MnCuZnGa [F-43m] by DFT (r2SCAN) -> colour CIELAB (L*) 76, colour CIELAB (a*) -3, colour CIELAB (b*) 4, colour CIELAB (C*) 5
CrCoNi6 [Amm2] by DFT (r2SCAN) -> bulk modulus 198 GPa